MgO (Fm-3m), Na on Mg's site next to interstitial H, charge -1, spin 1/2, about C3v symmetry, nucleus: Mg with 1 H at 1.86 Å and 6 O at 2.09 to 2.19 Å, 1.86 Å from the atom with the most spin, mean of 3 alike / HSE06 (remark: this charge is never the stable one; the sign means little, as η is near 1) / ²⁵Mg quadrupolar coupling constant C_Q -1.61 MHz / electric field gradient asymmetry parameter 0.93
4H-SiC (P63mc), Mg on Si's site next to Si on C's site, 4H polytype, charge +3, spin 1/2, on the quasi-cubic site of C and the quasi-cubic site of Si, about Cs symmetry, nucleus: Mg with 3 C at 2.15 to 2.52 Å and 3 Si at 2.37 to 2.39 Å, part of the defect, 2.37 Å from the atom with the most spin / PBEsol on HSE06 geometries (remark: the sign means little, as η is near 1) / ²⁵Mg quadrupolar coupling constant C_Q -15.4 MHz